Computed values

Ba2PtSnO6 in R-3m, #166 by r2SCAN meta-GGA → VB1–VB2 splitting 0.00 eV
Na2Au2ThTe4 in C2/m by r2SCAN+rVV10 → VB1–VB2 splitting 0.65 eV